DFT results

## InSn3 (0001) (P6_3/mmc), slab thickness = 5.5 Å
GGA-PBEsol results
E_vac − EF: 4.28 eV

## K5PdO2Br (P4/mmm), neutral Br-on-Pd antisite, 36-atom cell
r²SCAN results
mean outward NN displacement Δr around the defect: 0.041 Å
largest host-atom relaxation distance: 0.053 Å

## Sr6Co2C6P5N (Pm)
HSE results
electron band mass: 0.84 m_e

## CdGeO3 perovskite (Pnma), Ga substituting for Ge, 1 in 8
r²SCAN results
cell length a: 5.302 Å
lattice parameter b: 7.461 Å
cell length c: 5.235 Å
average bond length at the dopant site (6 nearest neighbors): 1.985 Å
ΔV/V (per-atom volumes): 0.832 %

## high-pressure cubic PdF2, Al on the Pd site (AlPd), substitution level 1/8
r²SCAN results
near-Fermi-level density of states (DOS, window half-width ≈ 0.4 eV): 0.745 states/eV per atom

## Nb5Cr (010) (Cmmm), slab thickness = 6.7 Å
HSE12s results
remark: doubtful: it includes the strain energy of another functional's geometry
E_surf: 2.31 J m⁻²

## Sc3AlO6 (Cmc2_1)
GGA-PBEsol results
cell length a: 8.223 Å
lattice parameter b: 10.33 Å
cell length c: 5.053 Å

## Ta2PtCoCu2Al2 (P-4m2)
GGA-PBEsol results
near-Fermi-level density of states (DOS, window half-width ≈ 0.4 eV): 0.381 states/eV per atom

## Ca2PbI6 (P-31m)
rVV10 results
electron band mass: 0.80 m_e

## ScRhPt2 (P4/mmm), neutral Pt on the Sc site (PtSc), supercell of 32 atoms
r²SCAN results
mean outward NN displacement Δr around the defect: -0.022 Å
largest host-atom relaxation distance: 0.038 Å

## K4NiO4 (C2/m)
r²SCAN results
magnetic moment per atom: 0.22 μB per atom

## Na4OI2 (100) (I4/mmm), slab thickness = 9.3 Å
HSE results
ionisation energy: 5.28 eV

## NaRhSe2 (R-3m), neutral Se on the Rh site (SeRh), supercell of 28 atoms
PBEsol+DMFT results
largest paramagnetic-state d-shell local moment at long times: 0.054 Bohr magnetons
max. d-shell μ_inst: 1.165 Bohr magnetons

## TaCu2Co3Al3 (Amm2)
MACE-MPA-0 (machine-learned potential) results
Debye characteristic temperature from elastic data: 366.3 K

## Mn2Fe2Co (Fmmm)
MEAM (force field) results
volume per atom: 11.7 Å³ per atom

## NbMoCr2C2 (110) (P4mm), slab thickness = 4.3 Å
MACE-MPA-0 (machine-learned potential) results
E_surf: 2.12 J m⁻²